crystal & system & method & remark & isotropic ⁹¹Zr hyperfine coupling a [MHz] \\
\hline
monoclinic ZrO2 & niobium–strontium defect pair (Nb_Zr–Sr_Zr), charge 0, spin 1/2, about C1 symmetry, nucleus: Zr with 7 O at 2.04 to 2.32 Å, 3.91 Å from the atom with the most spin & DD-PBE0 on HSE06 geometries & this charge is never the stable one; the isotropic part is numerically unsure by about 3 MHz; the isotropic part lacks core polarization & -7.23 \\